First-principles data

Y<sub>3</sub>Sc<sub>2</sub>InN<sub>6</sub> in Cm, C<sub>N</sub> center (next to 2 In, 3 Sc and 1 Y), 1 of 12 replaced by r2SCAN meta-GGA → substitution energy 3.66 eV
MgIn<sub>2</sub>SnO<sub>6</sub> in R3 by OFR2 → volume 12.0 Å³ per atom
TlSnCl<sub>3</sub> (thallium tin trichloride) in P-1, Ga<sub>Sn</sub> center, 1 of 6 replaced by TM → net spin moment of the cell 0.999 μB, largest spin moment on one atom 0.372 μB
SrBi2O4 in R-3m, Ge substituting for Bi, 1 in 8 by vdW-DF (remark: doubtful: the moment doesn't fit the electron count, so bands are partly filled on this k-mesh) → net spin moment of the cell 0.556 μB, largest spin moment on one atom 0.118 μB
Cu2FeSnS4 in I-42m, (100) surface, 13.5 Å film by GGA-PBEsol (remark: not the ground state) → mean distance to the nearest neighbour 2.244 Å, distance between the film's outermost nuclei 13.14 Å, shortest distance between two atoms 2.125 Å
Mn<sub>2</sub>Cr<sub>6</sub>Co in Immm by MACE-MPA-0 (machine-learned potential) → elastic Debye temperature 502.4 K
Ca<sub>4</sub>Ag<sub>2</sub>Ga in R-3m by GGA-PBEsol → density of states within about 0.2 eV of the Fermi level 0.570 states/eV per atom, shear modulus (Hill average) 18.85 GPa, Young's modulus (Hill average) 47.64 GPa, elastic constant C11 60.53 GPa, elastic constant C12 25.04 GPa, elastic constant C13 18.78 GPa
YZr<sub>5</sub>N<sub>6</sub> (010) in C2/m, t<sub>film</sub> = 14.6 Å by r2SCAN meta-GGA → surface energy 2.98 J/m²
VSnSe<sub>4</sub> in C2/m, isolated sheet, 2-layer-thick film by EV93 → density of states within about 0.2 eV of the Fermi level 0.388 states/eV per atom, spin polarisation near the Fermi level 77.78 %, largest spin moment on one atom 1.285 μB
YSc2ZrSb2 in I4mm by r2SCAN meta-GGA → lattice constant a 4.225 Å, lattice constant c 16.15 Å, density 5.913 g/cm³, mean distance to the nearest neighbour 3.013 Å, shortest distance between two atoms 2.983 Å
RuAl<sub>8</sub>, thin (100)-oriented layer, film thickness ~13 Å, {110}-oriented with respect to the parent cubic axes, Ti in place of the outermost Al by HISS → net moment 0.35 μB per atom
Sn2Ge3 in C2/m, Si substituting for Ge (site 2 of 3), 1 in 18 by DFT-LDA → density of states within about 0.4 eV of the Fermi level 0.114 states/eV per atom